DFT results

## R-3m KLaO2(0001) on R-3m RbYS2(10-14)
r2SCAN+rVV10 with HSE06 band edges results
valence band step from RbYS2 to KLaO2: 1.33 eV
conduction band step from RbYS2 to KLaO2: 3.24 eV

## Fm-3m NaCl(100) on R-3m MgAl2Se4(0001)
r2SCAN+rVV10 with HSE06 band edges results
valence band step from MgAl2Se4 to NaCl: -2.23 eV
conduction band step from MgAl2Se4 to NaCl: 2.50 eV

## SnS(100) [Pnma] deposited on BP(110) [F-43m]
r2SCAN+rVV10 with HSE06 band edges results
valence band step from BP to SnS: -0.265 eV
conduction band step from BP to SnS: -0.986 eV

## Fm-3m ThO2(110) on I-42d CuGaSe2(101), fit 2
r2SCAN+rVV10 with HSE06 band edges results
valence band step from CuGaSe2 to ThO2: -2.00 eV
conduction band step from CuGaSe2 to ThO2: 2.67 eV

## MoO3(100) [Pnma] deposited on Sr2Ta2O7(010) [Cmcm]
r2SCAN+rVV10 with HSE06 band edges results
valence band step from Sr2Ta2O7 to MoO3: -2.23 eV
conduction band step from Sr2Ta2O7 to MoO3: -3.38 eV

## NaN3(01-12) [R-3m] deposited on InSe(0001) [P6_3/mmc]
r2SCAN+rVV10 with HSE06 band edges results
valence band step from InSe to NaN3: -0.372 eV
conduction band step from InSe to NaN3: 3.74 eV

## ZnTe(100) [F-43m] deposited on Si(100) [Fd-3m]
r2SCAN+rVV10 with HSE06 band edges results
valence band step from Si to ZnTe: -0.574 eV
conduction band step from Si to ZnTe: 0.344 eV
measured: the interface of Si with ZnTe: valence band offset = 0.85 eV (Si's edge is the higher, Si overlayer on f substrate, photoemission), conduction band offset = 0.3 eV (ZnTe's edge is the higher, amorphous Si on cleaved ZnTe, photoemission)

## Li3Sb(100) [Fm-3m] deposited on Ca2Ge(100) [Pnma], lattice match 2
r2SCAN+rVV10 with HSE06 band edges results
valence band step from Ca2Ge to Li3Sb: -0.698 eV
conduction band step from Ca2Ge to Li3Sb: -0.364 eV

## SrSe(100) [Fm-3m] deposited on PbSe(100) [Fm-3m], lattice match 2
r2SCAN+rVV10 with HSE06 band edges results
valence band step from PbSe to SrSe: -0.782 eV
conduction band step from PbSe to SrSe: 1.85 eV

## Ba5Ta4O15(0001) [P-3m1] deposited on SiO2(101) [P4_12_12]
r2SCAN+rVV10 with HSE06 band edges results
valence band step from SiO2 to Ba5Ta4O15: 3.71 eV
conduction band step from SiO2 to Ba5Ta4O15: 0.504 eV

## C2/m MgMoO4(010) on I-42d CuInS2(101)
r2SCAN+rVV10 with HSE06 band edges results
valence band step from CuInS2 to MgMoO4: -2.70 eV
conduction band step from CuInS2 to MgMoO4: 1.23 eV

## Fm-3m NaBr(100) on I4/mmm Ba2SnO4(001), fit 2
r2SCAN+rVV10 with HSE06 band edges results
valence band step from Ba2SnO4 to NaBr: -1.55 eV
conduction band step from Ba2SnO4 to NaBr: -0.638 eV

## CaSnF6(01-12) [R-3] deposited on B6As(01-12) [R-3m]
r2SCAN+rVV10 with HSE06 band edges results
valence band step from B6As to CaSnF6: -4.86 eV
conduction band step from B6As to CaSnF6: -0.285 eV

## CaF2(111) [Fm-3m] deposited on SnSe2(0001) [P-3m1]
r2SCAN+rVV10 with HSE06 band edges results
valence band step from SnSe2 to CaF2: -2.99 eV
conduction band step from SnSe2 to CaF2: 5.23 eV